Calculations on a neutral V-on-Ni antisite (site 1 of 3) in VNi7 (space group P-6m2) (24-atom cell) with r2SCAN meta-GGA yield an average displacement of first-nearest-neighbor atoms away from the defect site of 0.002 Å and a max. displacement of host atoms of 0.011 Å.
With DFT (PBEsol), we obtain for a neutral magnesium vacancy in MgZn₂WO₆ (magnesium zinc tungsten oxide) (space group R3, #146) (40-atom simulation cell) an average displacement of first-nearest-neighbor atoms away from the defect site of 0.133 Å and a max. displacement of host atoms of 0.794 Å.
With r2SCAN+D3(BJ), we obtain for a neutral platinum vacancy (next to 3 Se and 3 Te) in Hf₂Pt₂Se₅Te₃ (space group Pm, #6) (24-atom simulation cell) an average displacement of first-nearest-neighbor atoms away from the defect site of -0.167 Å and a max. displacement of host atoms of 0.831 Å.
Calculations on a neutral germanium antisite on the zinc site in Li₂ZnGeO₄ (space group Pmn2₁, #31) (32-atom simulation cell) with r2SCAN meta-GGA yield an average displacement of first-nearest-neighbor atoms away from the defect site of 0.083 Å and a max. displacement of host atoms of 0.293 Å.